Simulation summary

MgCdGe₂P₄ [No. 82] was studied in r²SCAN+rVV10, where its E_form equals -0.28 eV per atom.